Simulation summary

transition-state theory on optB88-vdW//r²SCAN+rVV10 gives the reaction Ru(EtCp)2 → C14H17Ru* + H* (by C-H scission, on the surface's metal atoms; Ru(EtCp)2 = bis(ethylcyclopentadienyl)ruthenium) at a full inhibitor layer of hexamethyldisilazane (bound by SiMe3(NHSiMe3) → Si2C6H18N* + ½ H2; 1.7 per nm²), less one molecule per cell, on bare TiN(100) surface (surface cell area 1.78 nm², p = 10 Pa) (remark: not checked against measurements; from a constrained structure, not a true saddle; its electronic state is in doubt; other bonds change too; with estimated vibrations) a log k_b (base 10, backward reaction, s⁻¹) at 250 °C of 12.7.
transition-state theory on rev-vdW-DF2//r²SCAN+rVV10 gives the reaction MoO2Cl2 → MoO2Cl* + Cl* at a full inhibitor layer of acetic acid (bound by AcOH → C2H3O2* + ½ H2; 7.6 per nm²) on bare Ru(0001) (1.57 nm² cell, gas at 10 Pa) (remark: not checked against measurements; the inhibitors move aside, over an unknown barrier; with estimated vibrations) a log k_b (base 10, backward reaction, s⁻¹) at 400 °C of 7.8.
transition-state theory on rev-vdW-DF2//r²SCAN+rVV10 predicts that the reaction [C2H5O]* + Hf(NEtMe)4 → NEtMe* + [C2H5O]Hf(NEtMe)3 (Hf(NEtMe)4 = tetrakis(ethylmethylamido)hafnium) at a full inhibitor layer of ethanol (bound by EtOH → C2H5O* + ½ H2; 4.7 per nm²) on clean copper (111) surface (surface cell area 1.48 nm², p = 10 Pa) (remark: not checked against measurements; a surface atom is drawn up, over an unknown barrier; from a constrained structure, not a true saddle; with estimated vibrations) has a log k_b (base 10, backward reaction, s⁻¹) at 250 °C of 10.9.
transition-state theory on r²SCAN+rVV10 gives the reaction Mo(C6H6)2 → C12H11Mo* + H* (by C-H scission) at a full inhibitor layer of bis(dimethylamino)dimethylsilane (bound by SiMe2(NMe2)2 → SiC6H17N2* + ½ H2; 2.0 per nm²), less one molecule per cell, on clean molybdenum (110) surface (surface cell area 1.54 nm², p = 10 Pa) (remark: not checked against measurements; an unconfirmed saddle; its electronic state is in doubt; the inhibitors move aside, over an unknown barrier; with estimated vibrations) a log k_b (base 10, backward reaction, s⁻¹) at 250 °C of 11.3.
transition-state theory on optB88-vdW//r²SCAN+rVV10 gives the reaction [C6H5N]H* + Mo(NtBu)2(NMe2)2 → [C6H5N]Mo(NtBu)2(NMe2)* + HNMe2 (Mo(NtBu)2(NMe2)2 = bis(tert-butylimido)bis(dimethylamido)molybdenum) at a full inhibitor layer of aniline (bound by aniline + OH* → C6H6N* + H2O; 4.5 per nm²), less one molecule per cell, on amorphous Al2O3 with 7.2 OH per nm² (1.11 nm² cell, gas at 10 Pa) (remark: not checked against measurements; one patch of a glass that a learned potential made; the slab has a lower form; with estimated vibrations) a log k_b (base 10, backward reaction, s⁻¹) at 250 °C of 8.9 and a base-10 logarithm of the reactive sticking coefficient, 250 °C of -25.7.
transition-state theory on rev-vdW-DF2//r²SCAN+rVV10 gives the reaction Mo(CO)6 → Mo(CO)5* + CO* on clean tungsten (110) surface (surface cell area 1.13 nm², p = 10 Pa) (remark: this method missed its lab check on sticking probabilities; from a constrained structure, not a true saddle; with estimated vibrations) a log k_b (base 10, backward reaction, s⁻¹) at 250 °C of 7.1 and a base-10 logarithm of the reactive sticking coefficient, 250 °C of 0.0.
transition-state theory on HSE06-D3(BJ)//r²SCAN+rVV10 gives the reaction O-H* + Hf(MeCp)2Me(OMe) → O-Hf(MeCp)2(OMe)* + CH4 (Hf(MeCp)2Me(OMe) = methoxo(methyl)bis(methylcyclopentadienyl)hafnium) at a full inhibitor layer of acetic acid (bound by AcOH + OH* → C2H3O2* + H2O; 3.4 per nm²) on a-SiO2 (4.1 OH/nm²) (surface cell area 1.45 nm², p = 10 Pa) (remark: not checked against measurements; a spectator ligand has slipped on or left its metal; one patch of a glass that a learned potential made; the slab has a lower form; with estimated vibrations) a log k_b (base 10, backward reaction, s⁻¹) at 250 °C of -4.4.
transition-state theory on HSE06-D3(BJ)//r²SCAN+rVV10 predicts that the reaction pyridine → C5H4N* + H* (by C-H scission) on wz-CoO(0001) with 5.7 bridging OH nm⁻², as a model of the native oxide on cobalt (surface cell area 1.40 nm², p = 10 Pa) (remark: r2SCAN+rVV10 missed its lab check on sticking probabilities; a lower path may exist; other bonds change too) has a log k_b (base 10, backward reaction, s⁻¹) at 250 °C of 7.1.